formula & symmetry & theory & remark & result \\
\hline
ScSbSeTe2 & R3m & PET-OMAD-S+D3(BJ) (machine-learned potential) & - & lowest optical phonon frequency at Γ (imaginary shown as negative) 58.94 cm^-1 \\
MnFe2 & Fmmm & MEAM (force field) & - & lowest optical phonon frequency at Γ (imaginary shown as negative) 102.2 cm^-1 \\
MoGeSi & I4mm & MACE-MPA-0 (machine-learned potential) & - & lowest optical phonon frequency at Γ (imaginary shown as negative) 177.6 cm^-1 \\
Ni2CuAl & Pmm2 & EAM (force field) & doubtful: it relaxed to a cell whose proportions differ from the given one's by over 8% & lowest optical phonon frequency at Γ (imaginary shown as negative) 108.4 cm^-1 \\
IrCo & C2/m & MACE-MPA-0 (machine-learned potential) & - & lowest optical phonon frequency at Γ (imaginary shown as negative) 97.14 cm^-1 \\
CdZnAsI & R3m & PET-MAD-S 1.6 (machine-learned potential) & - & lowest optical phonon frequency at Γ (imaginary shown as negative) 44.03 cm^-1 \\
NaAuPb & Fmmm & PET-OMAD-S (machine-learned potential) & - & lowest optical phonon frequency at Γ (imaginary shown as negative) 35.00 cm^-1 \\
In2GaAl2As5 & Cm & GGA-PBEsol & - & lowest optical phonon frequency at Γ (imaginary shown as negative) 48.47 cm^-1 \\
HfCoNiSi2 & C2/m & MACE-MPA-0 (machine-learned potential) & - & lowest optical phonon frequency at Γ (imaginary shown as negative) 70.84 cm^-1 \\
CoCu & P-6m2 & GGA-PBEsol & - & lowest optical phonon frequency at Γ (imaginary shown as negative) 122.4 cm^-1 \\
NbMo5 & P2/m & GGA-PBE & - & lowest optical phonon frequency at Γ (imaginary shown as negative) 136.7 cm^-1 \\
Pd2GeSi & Pmn2_1 & MACE-MPA-0 (machine-learned potential) & - & lowest optical phonon frequency at Γ (imaginary shown as negative) 80.73 cm^-1 \\
VW2Si6 & Immm & MACE-MPA-0 (machine-learned potential) & - & lowest optical phonon frequency at Γ (imaginary shown as negative) 116.3 cm^-1 \\
ZrGeO4 & Cmmm & GGA-PBEsol & - & lowest optical phonon frequency at Γ (imaginary shown as negative) 122.7 cm^-1; mean electronic dielectric constant ε_∞ 4.934; directionally averaged long-wavelength refractive index 2.221 \\
CoCu5 & P2/m & MACE-MPA-0 (machine-learned potential) & - & lowest optical phonon frequency at Γ (imaginary shown as negative) 91.21 cm^-1 \\
Sc4AlN5 & C2/m & PET-OMAD-S (machine-learned potential) & - & lowest optical phonon frequency at Γ (imaginary shown as negative) 192.5 cm^-1 \\